Simulation summary

Calculations on the reaction MoCp2Cl2* + H* → MoCpCl2* + CpH* on Mo(110) with harmonic transition-state theory on RPBE//rev-vdW-DF2 (remark: the barrier may be far too high, as the path may not begin at the reactant's lowest pose; only an estimate, as no saddle converged; further bonds break past the saddle) yield a log10 of the forward rate constant in s⁻¹ at 200 °C, per site at unit coverages of 2.8, a log10 of the forward rate constant in s⁻¹ at 300 °C, per site at unit coverages of 4.6, a log10 of the forward rate constant in s⁻¹ at 400 °C, per site at unit coverages of 5.8 and a lg(k_rev/s⁻¹) at 300 °C, site-normalised, unit coverages of -12.7. With harmonic transition-state theory on rev-vdW-DF2, we obtain for the reaction Ru(CH3)Cp(CO)2* → Ru(CH3)(CO)2* + (Cp)* on Ru(0001) precovered with 10.1 O per nm² (supercell area of 1.59 nm²) (remark: this method missed its lab check on clean surfaces' barriers; DFT didn't follow the whole path; may be too fast, as any rise to the separated fragments isn't counted) a log10(k_1/s⁻¹), forward step, T = 200 °C of -9.1, a log10(k_1/s⁻¹), forward step, T = 300 °C of -4.9, a log10(k_1/s⁻¹), forward step, T = 400 °C of -2.0 and a log10 of the reactive sticking probability at 300 °C, assuming no blocking by the layer of -14.6. With harmonic transition-state theory on r2SCAN+rVV10//rev-vdW-DF2, we obtain for the reaction CH3OH* → CH3O* + H* on Ir(211) precovered with 1.8 CH2CHCH2 per nm² (1.09 nm² cell) (remark: the same calculation in rev-vdW-DF2 missed its lab check on clean surfaces' barriers) a log10(k_1/s⁻¹), forward step, T = 200 °C of 9.2, a log10(k_1/s⁻¹), forward step, T = 300 °C of 9.8, a log10(k_1/s⁻¹), forward step, T = 400 °C of 10.2 and a lg(k_rev/s⁻¹) at 300 °C, site-normalised, unit coverages of 1.6. Calculations on the reaction Rh(C2H4)2(acac)* → Rh(C2H4)(acac)* + C2H4* on Rh(111) precovered with 6.4 CH3 per nm² (1.57 nm² cell, acac: acetylacetonate) with harmonic transition-state theory on r2SCAN+rVV10//rev-vdW-DF2 (remark: the same calculation in rev-vdW-DF2 missed its lab check on clean surfaces' barriers; a lower path may have been missed; DFT didn't follow the whole path; the slab's lower magnetic state isn't used; may be too fast, as any rise to the separated fragments isn't counted) yield a log10(k_1/s⁻¹), forward step, T = 200 °C of 0.1, a log10(k_1/s⁻¹), forward step, T = 300 °C of 2.1, a log10(k_1/s⁻¹), forward step, T = 400 °C of 3.4 and a log10 of the reactive sticking probability at 300 °C, assuming no blocking by the layer of -7.4.